Calculated properties

| formula | system | functional | remark | work of adhesion between bottom Ru and top OsAl [J/m^2] |
|---|---|---|---|---|
| Ru(0001)/OsAl(110) contact with hcp Ru below and CsCl-type OsAl above | listed from the bottom up, matched at 10:5 surface cells, strained by up to 2.4%, close-packed rows parallel | r²SCAN | this method missed its lab check; an idealized interface | 4.92 |